First-principles data

According to DFT (r2SCAN), Ga5PdSc3 (P-62m) has a formation energy from the elements of -0.8 eV/atom.

At the r2SCAN+rVV10 level, Al6CoGe2 (P-62m) shows a density of states within about 0.2 eV of the Fermi energy of 0.191 states/eV per atom.

According to DFT (PBEsol), GaZn2Hf2(110) (Cmmm) (8.0 Å thin film) has a surface formation energy of 2.2 J m⁻².

According to DFT (r2SCAN), a P-for-S substitution (site 2 of 4) in Y5S7 (C2/m) (1-in-21 replacement) has a cell length a of 12.82 Å, a b-axis lattice constant of 3.826 Å, a c-axis lattice parameter of 11.65 Å, an average bond length at the dopant site (4 nearest neighbors) of 2.679 Å and a relative change in volume per atom of 0.619 %.

At the r2SCAN+D3(BJ)-ATM level, a S-for-N substitution in MoTi4C4N (R-3m) (1-in-4 replacement) shows a substitutional energy of 2.4 eV.

According to DFT (r2SCAN), the (001) surface of ScNbB3 (Cmcm) (9.3 Å film) has a surface formation energy of 3.3 J m⁻².

At the hybrid DFT (HSE06) level, a (100)-cut slab of FeSb2O6 (~9 Å thick) (remark: doubtful) shows a work function Φ of 6.1 eV.

According to DFT (PBEsol), In6Pd4Sr(001) (I-42m) (10.0 Å thin film) has a surface formation energy of 1.1 J m⁻².